(101) surface of α-cristobalite SiO₂ with 4.9 Q³ silanols/nm², band of the Si-O stretch of OH bonded to Si (mixed with the motion of the slab's own bonds; 4 modes per cell) at the reacting site after the step B-O-H* + HfCl4 → B-O-HfCl3* + HCl (earlier: BCl3 binds at O-H and loses Cl as HCl, then H2O replaces the grafted group's Cl with OH, releasing HCl (twice)), A_cell = 1.6 nm² | r2SCAN+rVV10 (remark: the product may have lower forms) | mean bond distance of the stretching bonds 1.621 Å | Cartesian interatomic force constant along the bond 27.6 eV/Å² | weight of the assigned motion in the band 69 %